Simulation summary

compound	space group	system	functional	remark	result
hexagonal NbMoSi	No. 189	(10-10) slab, 11.9 Å slab	DFT (r2SCAN)	-	density of states within about 0.2 eV of the Fermi level 0.548 states/eV per atom
tetragonal ordered Ta0.8Nb0.2Mo	No. 123	(110) slab, 9.0 Å slab	DFT (PBEsol)	doubtful	density of states within about 0.2 eV of the Fermi level 0.797 states/eV per atom
ScAs	-	slab model of the (001) surface, approximately 14 Å thick, with Lu on the outermost Sc sites	N12-SX	-	density of states within about 0.2 eV of the Fermi level 0.083 states/eV per atom
InAl3N2As2	P3m1	-	DFT (PBEsol)	-	density of states within about 0.2 eV of the Fermi level 0.083 states/eV per atom; shear modulus (Hill average) 38.27 GPa; Young's modulus (Hill average) 101.6 GPa; elastic constant C11 142.0 GPa; elastic constant C12 73.54 GPa; elastic constant C13 65.52 GPa
hexagonal InSn3	No. 187	-	DFT (PBEsol)	-	density of states within about 0.2 eV of the Fermi level 0.488 states/eV per atom; mean Fermi velocity 10.60 10⁵ m/s
Mg8Ag6Sn	R-3	(10-11) surface, 12.8 Å film	DFT-LDA	-	density of states within about 0.2 eV of the Fermi level 0.400 states/eV per atom
orthorhombic Ti2Ta2Zn	No. 69	(010) slab, 4.3 Å slab	hybrid DFT (HSE06)	-	density of states within about 0.2 eV of the Fermi level 0.988 states/eV per atom
Ru4IrNiAl4	P4mm	(110) surface, 6.2 Å film	hybrid DFT (HSE06)	-	density of states within about 0.2 eV of the Fermi level 0.541 states/eV per atom
Pd5Zn4Al	P4/mmm	-	DFT (r2SCAN)	-	density of states within about 0.2 eV of the Fermi level 0.313 states/eV per atom
Heusler HfPd2Sn	Fm-3m	(110) surface, 11.5 Å film	DFT-LDA	-	density of states within about 0.2 eV of the Fermi level 0.635 states/eV per atom
Sc2NiGa	-	slab model of the (110) surface, about 9 Å thick, orientation given in the ordered crystal's axes, with copper in place of the outermost nickel	DFT (PBEsol)	-	density of states within about 0.2 eV of the Fermi level 0.851 states/eV per atom
tetragonal CaRh2GaGe	No. 107	(100) slab, 10.4 Å slab	DFT (PBEsol)	-	density of states within about 0.2 eV of the Fermi level 0.563 states/eV per atom